1. CH₃ on the mixed hafnium/nitrogen-terminated HfN (100) surface: optB88-vdW//rev-vdW-DF2 (remark: the same calculation in rev-vdW-DF2 missed its lab check; the program warned about an electronic state) E_ads (negative if bound) -2.55 eV, ΔEf [CH₄(g)/H₂(g) reference] -0.14 eV
2. atomic Cl adsorbed on fluorinated rutile TiO2(110), with 5.2 terminal F and 5.2 bridging F per nm², coverage 0.87 per nm²: HSE06-D3//r2SCAN+rVV10 (remark: not checked against measurements; the program warned about an electronic state; a self-trapped state could be lower; the gap nearly closes, so it's sensitive to the cell and method; depends on the slab's thickness; the surface is metastable, as it has a lower form; a bond of the surface opens) adsorption energy E_ads (negative = exothermic) 0.51 eV, E(adsorbate/surface) − E(surface) − ½E(Cl₂) 1.83 eV
3. Si2Cl6 adsorbed on Ir(111), with a quarter layer of O in fcc hollows (2×2), coverage 0.98 per nm², intact: rev-vdW-DF2 (remark: not checked against measurements; at best metastable, as a reacted form is lower in r2SCAN+rVV10) adsorption energy E_ads (negative = exothermic) -0.73 eV
4. clean monoclinic HfO₂(1̄11) substrate after SO₂ adsorption, coverage 0.76 per nm², intact: r2SCAN+rVV10 (remark: not checked against measurements) adsorption energy E_ads (negative = exothermic) -2.47 eV